Calculated properties

Crystal & System & Theory & Remark & Result \\
\hline
the reaction 2 Ru(C6H6)(chd)(g) + 6 SiH3Cl(g) → Ru2Si3(s) + 2 C6H6(g) + 3 SiCl2(g) + 6 C2H2(g) + 11 H2(g) & chd: 1,3-cyclohexadiene & RPBE//rev-vdW-DF2 & this method missed its lab check, putting depositions too far uphill & electronic reaction energy 11.41 eV; reaction free energy with each gas at 1 bar (200 °C) 0.69 eV; reaction free energy with each gas at 1 bar (300 °C) -1.25 eV; reaction free energy with each gas at 1 bar (400 °C) -3.21 eV \\
gaseous SnMe3(OH) & - & PBE0-D3(BJ) & - & Sn-C distance (centre to ligand) 2.142 Å; Sn-O distance (centre to ligand) 1.987 Å; intrinsic atomic orbital charge on the central Sn 1.39 e; Bader charge on the central Sn 1.81 e \\